First-principles data

PET-OMat-S (machine-learned potential) gives an Ag-for-Ir substitution (site 2 of 2) in tetragonal Ir6FeW in P4/mmm (substituted fraction x = 1/24) a substitution energy of 1.7 eV.

HSE06 gives the (11-20) facet of rhombohedral KFrCl2 in R-3m (film 7.0 angstroms in thickness) a surface energy of 0.2 J/m².

r2SCAN gives orthorhombic Zn3Se2Te in F222 a bulk modulus of 60 GPa.

PBEsol predicts that rhombohedral NbCuSe3 in R-3 has a formation energy of -0.5 eV per atom.

PET-OMat-S (machine-learned potential) predicts that rhombohedral ordered Mg0.75Zn0.25InAsSe in R3m has a volume of 28 Å³ per atom.

r2SCAN gives the (10-10) facet of hexagonal RhYMg in P-62m (film 12.5 angstroms in thickness) a density of states within about 0.2 eV of the Fermi level of 0.424 states/eV per atom.

r²SCAN+D3(BJ)-ATM gives the (10-10) surface of CaLa2ZrO6 in R-3 (5.2 Å film) a computed smallest direct gap of 3.401 eV.

HSE06 gives Li substituting for Pd (14-fold site) in Sc4IrPd3 in P4/mmm (1 in 12) a substitution energy of 2.1 eV.

BEEF-vdW gives Cl substituting for Se (site 2 of 3) in Ge4SSe3 in Pc (1 in 12) (remark: doubtful: it includes the strain energy of another functional's geometry) a substitution energy of 0.3 eV.

PBEsol gives the (110) facet of tetragonal CrTa3 in P4/mmm (film 8.9 angstroms in thickness) a computed band gap of 0.0 eV.

PBEsol gives the (10-10) facet of hexagonal FeTiP in P-62m (film 10.2 angstroms in thickness) a surface energy of 2.9 J/m².

r2SCAN predicts that the (11-20) facet of rhombohedral Ti2Zr2CN3 in R3m (film 7.8 angstroms in thickness) has a work function of 2.8 eV.